First-principles data

| crystal | symmetry | case | theory | remark | result |
|---|---|---|---|---|---|
| reaction Ti(CH3)2Cp2* → Ti(CH3)2(Cp)* + (Cp)* on Si-terminated C54-TiSi2(111) precovered with 3.9 N(CH3)2 per nm² | - | 1.82 nm² of surface per periodic cell | RPBE//rev-vdW-DF2 | the search may have missed a lower arrangement of the layer; a lower path may have been missed; only an estimate, as no saddle converged; the reactant is unbound in this method, so this means little | transition-state energy relative to the adsorbed reactant 3.04 eV |
| gaseous Ru(OH)F4I | - | - | ωB97X-D3(BJ) | spin-contaminated | μ 3.21 D |
| single Sn atom on freestanding monolayer 1H-MoTe2 with a V_Mo defect | - | - | r2SCAN+rVV10 | this method missed its lab check | binding energy at the most stable site, relative to the free atom (positive = bound) 4.20 eV; saddle-point energy for permeation relative to the free atom -2.27 eV; formation energy at the most stable site, referenced to bulk Sn -0.81 eV; energy relative to bulk Sn at the transition state for passing through 1.12 eV; ΔE_min (ref. adatom on pristine sheet) -3.00 eV; energy of the penetration transition state referenced to the adatom on the pristine sheet -1.06 eV |
| gas-phase dissociative ionization e⁻ + BMe2(NC4H8) → BMe(NC4H8) + CH3⁺ + 2 e⁻ | - | ligand: pyrrolidino | ωB97M-V//ωB97X-D3(BJ) | not checked against measurements | thermochemical threshold Eth(0 K) 14.22 eV |
| elementary step Rh(CH2CHCH2)(CO)2* → Rh(CH2CHCH2)(CO)* + CO* over Rh(211) in the presence of 1.9 preadsorbed CH2CHCH2 species per nm² | - | 1.07 nm² of surface per periodic cell | harmonic transition-state theory on rev-vdW-DF2 | this method missed its lab check on clean surfaces' barriers; the layer rearranges into a higher form than its reference, and a lower one may exist; may be too fast, as any rise to the separated fragments isn't counted | base-10 logarithm of the forward reaction rate constant in s⁻¹ at 200 °C 10.9; base-10 logarithm of the forward reaction rate constant in s⁻¹ at 300 °C 11.3; base-10 logarithm of the forward reaction rate constant in s⁻¹ at 400 °C 11.6; log10 γ (reaction probability per gas-phase collision with the surface, no blocking by the layer, 300 °C) 0.0 |
| Pt_Si + H near the SiO2/Si(001) interface (model 3) | - | z = 3.4 Å into Si, with z = 0 at interface 1 | r²SCAN | one site in one model; one charge is only metastable; not checked against measurements | energy of the -1/-2 charge transition level above the valence-band maximum of silicon 1.01 eV |
| transition state of the gas-phase oxygen transfer Ir(EtCp)(CO) + N2O → IrO(EtCp)(CO) + N2 | - | spin multiplicity 1, reaction step 1/2 | ωB97X-D3(BJ) | - | magnitude of ν_imag 216 cm^-1; r(Ir-N) for the shorter additional inter-reactant bond 2.36 Å; bond order (Mayer) of the shorter extra iridium–nitrogen bond joining the two reactants 0.30; length of the longer additional bond between the reactants (Ir-N) 3.29 Å; Ir–N Mayer bond order (longer extra bond linking the reactants) 0.17; net Hirshfeld charge on the first reactant moiety 0.07 e |
| reaction SiH3Cl* → SiH3* + Cl* on Ru/Si-terminated CsCl-type RuSi(110) with 3.1 PF3 per nm² preadsorbed | - | 0.97 nm² of surface per periodic cell | rev-vdW-DF2 | not checked against measurements; it may split as it lands | ΔEr (each adsorbed species calculated separately) 0.17 eV |
| amorphous mixed oxide of indium, gallium and zinc in the atomic proportions 4:2:3 | - | O atom (bonded to 2 In and 1 Zn; 3.05 Å from the defect) at an O vacancy (charge +2; the missing O was bonded to 2 In, 1 Ga and 1 Zn; nearest metals In at 2.1 Å, Zn at 2.3 Å, Ga at 2.5 Å, In at 2.7 Å and In at 3.4 Å) | HSE06 on r2SCAN geometries | such values missed their lab check; a learned potential made the glass | C_Q (e²qQ/h) of ¹⁷O 5.74 MHz |
| α-cristobalite SiO2(101) at a single-silanol coverage of 4.9 groups/nm² | - | etch step (*O)3SiCl + H2O(g) → (*O)2SiCl(OH) + *OH (H2O breaking the Si-O back bond), computational cell spanning 1.63 nm² in the surface plane | transition-state theory on HSE06-D3(BJ)//r2SCAN+rVV10 | r2SCAN+rVV10 missed its lab check on barriers; a higher saddle may lie on the way | log10 of the rate constant in s⁻¹ for reaction from the adsorbed state at 25 °C -17.7; log10 of the rate constant in s⁻¹ for reaction from the adsorbed state at 250 °C -4.7; log10 of the rate constant in s⁻¹ for reaction from the adsorbed state at 600 °C 2.1 |
| amorphous indium gallium oxide with an atomic In:Ga ratio of 2:1 | - | O atom (bonded to 2 In and 2 Ga; 3.61 Å from the defect) at interstitial H (charge -1; as H on metal; nearest metals In at 1.9 Å, In at 2.0 Å, In at 2.3 Å, Ga at 3.2 Å and In at 3.3 Å) | r²SCAN | such values missed their lab check; a learned potential made the glass; usually not the lowest form at this charge | C_Q (e²qQ/h) of ¹⁷O 2.99 MHz; EFG asymmetry parameter η 0.38 |
| c-boron nitride | - | Ti_B, total spin moment of 1 μB in the 0 charge state and 2 μB in the -1 charge state | HISS | this method missed its lab check | (0/1-) charge transition level above the VBM 5.80 eV; (0/1-) charge transition level below the CBM 0.86 eV |
| amorphous Ga-Zn oxide (Ga:Zn = 2:1) | - | Ga atom (with a share of the trapped electrons; neighbours O at 1.85, 1.93 and 2.05 Å; nearest metal Zn at 2.54 Å; 1.77 Å from the defect) at an O vacancy holding one H (charge -1; as H on metal; the missing O was bonded to 2 Ga and 2 Zn; nearest metals Ga at 1.8 Å, Zn at 2.1 Å, Zn at 2.1 Å, Ga at 2.4 Å and Ga at 3.3 Å) | HSE06 on r2SCAN geometries | such values missed their lab check; a learned potential made the glass; metals trap two of the electrons; includes a lasting rearrangement of the glass | C_Q (e²qQ/h) of ⁷¹Ga 30.0 MHz; EFG asymmetry parameter η 0.82 |
| sulfur at the [1-10] tilt Σ11 (113) symmetric coincidence-site-lattice grain boundary in FCC Ag | - | one solute per 0.70 nm² of boundary area | RPBE | only its sign in r2SCAN was checked against measurements | Rice-Wang embrittlement energy per solute atom, signed negative for embrittlers and positive for cohesion enhancers, solute not redistributed after cleavage -0.82 eV |
| A-type lanthana | - | Zr_La-Va_O, global-minimum configuration found for each charge state | HSE | the supercell may bias an open shell's anisotropy; its two charges lie on unlike sites or axes; not checked against measurements | ε(+2/+1) − E_VBM at ΔV/V = -1.5% (hydrostatic) 4.194 eV; ε(+2/+1) − E_VBM at ΔV/V = +1.5% (hydrostatic) 4.099 eV; (+2/+1) charge transition level above the VBM at -2% biaxial strain in the (001) plane 4.381 eV; (+2/+1) charge transition level above the VBM at -1% strain under uniaxial stress along [100], most favorable defect orientation 4.102 eV; (+2/+1) charge transition level above the VBM at +1% strain under uniaxial stress along [100], most favorable defect orientation 4.095 eV |
| an Al vacancy near the interface of Si3N4 on the polar faces of Al0.25Ga0.75N | - | 5.8 Å into the Al0.25Ga0.75N from interface 1, the metal face, (0001), of Al0.25Ga0.75N against Si3N4, at a site bonded to 4 N, Fermi level at the VBM of Al0.25Ga0.75N, against fcc Al | r²SCAN | one site in one model; a broken-symmetry spin state; not checked against measurements | formation energy, charge state +1 9.91 eV |
| near-interface Ga dangling bond (3 × N back bonds) with SH added, Si3N4 on polar GaN faces | - | 0.6 Å into the GaN from its (0001) gallium-face interface with Si3N4 (interface 1) | HISS | one site in one model; a metastable level in HSE06; a lower structure may be missing; the passivant also bonds to other atoms; a nearby site is lower; a lower state of another sort isn't counted; its depth differs with its charge; the same calculation in HSE06 missed its lab check | (+2/+1) charge transition level above the VBM of GaN 1.51 eV |
| hafnium | P63/mmc | Ti diffusion by exchange with a vacancy, occupying the Hf lattice site, associated with a missing Hf atom | r²SCAN | - | magnetic moment of the titanium atom in the minimum-energy configuration 0 μB; ΔV_rel (ground state) -13.1 Å³; shortest Ti–Hf interatomic distance in the most stable configuration 3.07 Å |
| reaction cyclo[CH(SiCl3)CHCHCHCH]* → cyclo[CH(SiCl2)CHCHCHCH]* + Cl* on Si-terminated ZrSi2(021) (axes c < a < b) | - | - | optB88-vdW//rev-vdW-DF2 | not checked against measurements | ΔEr (each adsorbed species calculated separately) -0.68 eV |
| Ca at a Σ = 5 (001) twist boundary in bcc Mo | - | one solute per 0.99 nm² of boundary area | r²SCAN | not checked against measurements | free-surface segregation energy, ΔE_seg^FS, relative to substitutional solute in bulk Mo, for the lowest-energy site on either fracture surface (negative = segregation favored) -4.63 eV |
| S diffusion along the Σ11 (332)[1-10] symmetric tilt grain boundary in fcc Cu | - | - | r²SCAN | this method missed its lab check | diffusion barrier of the S_CuV_Cu pair along [1-10] 0.85 eV; diffusion barrier of the S_CuV_Cu pair along [11-3] 1.03 eV; Em^[1-10] (S interstitial/interstitialcy) 0.63 eV; Em^[11-3] (S interstitial/interstitialcy) 1.65 eV |
| reaction Ru(cymene)(chd)* → Ru(cymene)* + chd* on Ru(10-15) precovered with 5.9 CO per nm² | - | 1.69 nm² cell, chd: 1,3-cyclohexadiene, cymene: p-cymene | RPBE//rev-vdW-DF2 | any barrier to entering the layer is left out | Ea,app (from the gas-phase reactant) 1.67 eV |
| amorphous indium gallium oxide with an atomic In:Ga ratio of 1:5 | - | O atom (bonded to 3 Ga at 1.82 to 1.89 Å) (the higher in coupling of 2 such), undefected host, quenched structure no. 8 | r2SCAN with semicore states | such values missed their lab check; a learned potential made the glass | C_Q (e²qQ/h) of ¹⁷O 6.09 MHz |
| rhombohedral Bi2Te3 | R-3m | Zn on Bi's site, in the growth that favours it most, with chemical potentials relative to the elements of -1.07 eV for Zn and -0.67 eV for Bi | r2SCAN+rVV10 with HSE06 band edges | not checked against measurements | defect formation energy at the valence band maximum (q = +1) 1.36 eV; defect formation energy at the valence band maximum (q = -1) 0.99 eV; formation energy ΔEf with the Fermi level at the center of the bandgap 0.56 eV |
| Si dangling bond with three Si back-bonds in the near-interface region of Si(001) covered by HfO2 | - | 0.7 Å into the Si from interface 2, the lower (001) face of Si against HfO2, total charge 0, reaction: Si• + H2S → Si-SH + H | HISS | one path at one site in one model; the released atom ends up bonded, not free; the reactants have a lower arrangement; not checked against measurements | EIS relative to neutral DB + H2S(g) 0.40 eV |
| bimolecular oxidative-addition reaction between Ir(CH2CHCH2)(CO)3(g) and CH3CH2I(g) producing Ir(CH2CHCH2)(C2H5)I(CO)3(g) | - | - | r2SCAN-D4//ωB97X-D3(BJ) | the same calculation in ωB97M-V missed its lab check on transition metals' reaction enthalpies | 298 K reaction enthalpy -36.4 kJ mol⁻¹ |
| baddeleyite-type hafnia | - | F_O-Ti_Hf, charge +1, on the O site with 3 Hf at 2.04 to 2.14 Å, atom: F with 1 Ti at 2.14 Å, 2 Hf at 2.18 to 2.27 Å and 6 O at 2.48 to 2.76 Å, part of the defect | PBEsol ΔSCF on r2SCAN geometries | such values missed their lab check, which had only other elements | F 1s core-level shift with respect to F_O in the +1 charge state -0.49 eV |
| Mn on a Si site at the Σ5 (210)[001] symmetric tilt grain boundary of CaF2-type NiSi2 | - | one solute per 1.30 nm² of boundary area | GGA-PBEsol | not checked against measurements | solute binding energy at the most stable site relative to a substitutional site in bulk NiSi2, negative if bound -0.03 eV |
| otherwise clean Si(001)-2×1, with its top layer of Ge | - | band of the symmetric Ge-Si stretch of SiH2 bonded to two Ge (one mode per cell) at the reacting site before the step SiH2* → SiH* + H* (bridging neighbouring atoms of two dimers in one row (Ge and Ge)), 2.4 nm² cell | GGA-PBEsol | less sure, as it couples to atoms that were held | harmonic vibrational wavenumber ν̃ 307 cm^-1 |
| alpha-quartz GeO2 | P3121 | Cl on O's site next to a vacancy of O, in the lowest form on its migration path | HSE | the pair may not be bound; a rival form or path lies close; depends on the cell's size; not checked against measurements | algebraically smallest eigenvalue of Pij, the elastic dipole tensor, in the +3 charge state with EF at the valence-band edge (positive if the crystal expands) -10.9 eV; middle eigenvalue of the elastic dipole tensor, charge state +3, EF at the valence band maximum (positive for lattice expansion) 3.1 eV; maximum principal elastic dipole, charge +3, EF − E_VBM = 0 (positive for expansion) 4.6 eV |
| solid Dy(C5Me5)2(C5HMe4) (C5HMe4 has SMILES Cc1c(C)c(C)[cH-]c1C) | - | P-1 molecular crystal with 4 formula units in the primitive unit cell | rev-vdW-DF2 | - | mean Dy-C bond length 2.647 Å; min. intermol. C-H dist. 2.49 Å; nearest H–H distance between neighbouring molecules 2.09 Å; nearest C–C distance between neighbouring molecules 3.37 Å |
| V_O in a-In-W-Zn-O (In:W:Zn = 3:1:2) | - | EF − E_CBM = 0, Δμ = 0 with respect to ½O2 | HSE06 (relaxed in HSE06) | a learned potential made the glass; not checked against measurements; single trapped electrons weren't searched, and may be lower in hybrids | formation energy standard deviation among defect sites, charge +2 0.51 eV |